[r2SCAN+rVV10, against HSE06's band edges] ZnP₂I (P2₁/c), Si incorporated on the P sublattice: defect's acceptor level, above the valence-band top = 0.59 eV, defect's deepest level, from the nearer band edge = 0.59 eV, peak energy of the acceptor's emission = 1.07 eV, defect's classical barrier to capture = 0.56 eV
[DFT-r2SCAN] cupromolybdite (Mo₂Cu₃O₉), (101) face: surface energy = 0.35 J/m²